bare Rh(111), surface Rh atom (bonded to H and 9 Rh, and to N of the adsorbate; 0.2 Å above the adsorbate-free surface's top heavy atom) beside the adsorbed product of the step NH3 → NH2* + H* (NH3 dissociates at a bond to H), coverage 1.01 per nm² by PBEsol ΔSCF on r2SCAN+rVV10 geometries (remark: the product may have lower forms) → core-level Rh 3d5/2 binding energy (from the Fermi level, calibrated to one measured line) 307.17 eV, core-level Rh 3d5/2 binding-energy shift (relative to the substrate's own line) -0.05 eV